{"compound": "monoclinic Ba4 Cu2 O7", "space_group": "#14", "method": "DFT-r2SCAN", "strongest infrared line [cm-1]": 486, "strongest infrared line's intensity [km/mol]": 1932, "total infrared intensity [km/mol]": 7349, "highest polar longitudinal frequency [cm-1]": 611}
{"compound": "orthorhombic Al1 C1 Zr3", "space_group": "#63", "method": "DFT-r2SCAN", "vibrational free energy (50 K) [meV/atom]": 47, "vibrational free energy (100 K) [meV/atom]": 45, "vibrational free energy (200 K) [meV/atom]": 32, "vibrational free energy (298 K) [meV/atom]": 11, "vibrational free energy (600 K) [meV/atom]": -96, "vibrational free energy (1000 K) [meV/atom]": -296}
{"compound": "tetragonal zinc gallium telluride", "space_group": "#111", "system": "conduction electrons", "method": "r²SCAN + spin-orbit coupling", "remark": "The undoped crystal's own electrons and holes change the coefficient by 10 μV/K or more up to 10¹⁸ per cm³ at 900 K, and the second set's often at heavier doping and lower temperature too. Those values hang on the gap, and on giving electrons and holes the same relaxation time. r2SCAN usually makes a gap too narrow. HSE06 gives these bands a gap of 1.08 eV", "highest power factor over relaxation time (300 K) [×10¹⁰ W/(m K² s)]": 6.6, "highest power factor over relaxation time (600 K) [×10¹⁰ W/(m K² s)]": 20, "highest power factor over relaxation time (900 K) [×10¹⁰ W/(m K² s)]": 38}
{"compound": "NdBi2O4I", "space_group": "P4/mmm", "system": "holes", "method": "r²SCAN + spin-orbit coupling", "Seebeck coefficient at 900 K (doping 1e+18 per cm³) [μV/K]": 729, "Seebeck coefficient at 900 K (doping 1e+19 per cm³) [μV/K]": 538, "Seebeck coefficient at 900 K (doping 1e+20 per cm³) [μV/K]": 340, "Seebeck coefficient at 900 K (doping 1e+21 per cm³) [μV/K]": 153}
{"compound": "cubic Hf1 Mo2", "space_group": "#227", "method": "PBEsol + spin-orbit coupling", "electron phonon coupling lambda": 0.28, "three lowest branches share of lambda [%]": 19, "superconducting temperature [K]": 0.00, "superconducting temperature anisotropic [K]": 0.00, "Sommerfeld coefficient with phonon enhancement [mJ/(K² mol of formula units)]": 4.5, "states of both spins at Fermi level [per eV per atom]": 0.50, "measured": "Hf1 Mo2 (hP24 (Ni2Mn type), P63/mmc): superconducting temperature 0.05 K"}
{"compound": "Ba4AgAuO6", "space_group": "Cmcm", "system": "holes", "method": "HSE06 + spin-orbit coupling", "Seebeck coefficient at 300 K (doping 1e+18 per cm³) [μV/K]": 547, "Seebeck coefficient at 300 K (doping 1e+19 per cm³) [μV/K]": 350, "Seebeck coefficient at 300 K (doping 1e+20 per cm³) [μV/K]": 166, "Seebeck coefficient at 300 K (doping 1e+21 per cm³) [μV/K]": 56}
{"compound": "triclinic F5 Mg1 Mn1", "space_group": "#2", "method": "r²SCAN+U", "remark": "without LO-TO splitting", "highest zone-center phonon frequency [cm⁻¹]": 661}
{"compound": "orthorhombic Cu3 S2 Ta1 Te2", "space_group": "#35", "method": "DFT-r2SCAN", "remark": "signs depend on the cell's orientation", "electrons' part of the Pockels coefficient (r51) [pm/V]": -1.73, "electrons' part of the Pockels coefficient (r33) [pm/V]": 1.74, "electrons' part of the Pockels coefficient (r13) [pm/V]": -1.51, "electrons' part of the Pockels coefficient (r23) [pm/V]": 0.37, "electrons' part of the Pockels coefficient (r42) [pm/V]": 0.37}
{"compound": "Zn3InAlSe6", "space_group": "R3", "method": "r²SCAN and r²SCAN+rVV10", "highest polar longitudinal frequency [cm-1]": 377}
{"compound": "rhombohedral copper chromium disulfide", "space_group": "#160", "method": "DFT-r2SCAN", "remark": "without LO-TO splitting", "highest zone-center phonon frequency [cm⁻¹]": 409}
{"compound": "hexagonal As4 I1 K1 O6", "space_group": "#191", "method": "r²SCAN+rVV10", "mean on site force constant (K) [N/m]": 19, "mean on site force constant (As) [N/m]": 364, "mean on site force constant (O) [N/m]": 233, "mean on site force constant (I) [N/m]": 35}
{"compound": "orthorhombic In1 P3 Sr3", "space_group": "#62", "method": "HSE06 + spin-orbit coupling", "undoped conductivity over relaxation time (900 K) [×10¹⁸ per Ω m s]": 0.0011}